First-principles data

r²SCAN with HSE06 band edges predicts that La_{Li} in ferroelectric NbLiO3 (in the growth that favours it most) (remark: further charges may be stable) has a formation energy in the +3 charge state with the Fermi level at the valence band maximum of -6.56 eV and a formation energy in the +2 charge state with the Fermi level at the valence band maximum of -5.82 eV.
HSE06 hybrid DFT gives the (1 0 0) orthorhombic CoC4N6 surface (Pnnm, orthorhombic) (terminated by N (out of 3 N), with a half-occupied layer of C, 2 N (out of 3 N) and Co beneath, from the bulk band edges) an ionization energy of 7.7 eV.